Simulation summary

| Compound | Symmetry | System | Theory | Remark | Result |
|---|---|---|---|---|---|
| zirconium disilicide | Cmcm | off-center Co_Zr | PBEsol | not checked against measurements | ΔE$_{f}$ relative to the most stable Co site (Zr-rich limit set by E$_{f}$ = 0 for a native defect) 3.37 eV; ΔE$_{f}$ relative to the most stable Co site (Si-rich limit set by E$_{f}$ = 0 for a native defect) 0.00 eV; defect formation energy relative to the lowest-energy Co site, with chemical potentials halfway between their extremes 0.63 eV |
| the aqueous equilibrium [Cu(H2O)4]⁺ + C2H4N4 ⇌ [Cu(C2H4N4)(H2O)2]⁺ + 2 H2O | - | ligand, in any protonation state: 3-amino-1,2,4-triazole | r2SCAN-D4/SMD//B3LYP-D4 with 12 explicit outer waters | the same calculation in ωB97M-V/SMD missed its lab check; the method's mean absolute error on like measurements is 1.9 log units; a structure keeps a stray imaginary mode | decadic logarithm of the complexation constant at 25 °C 6.9 |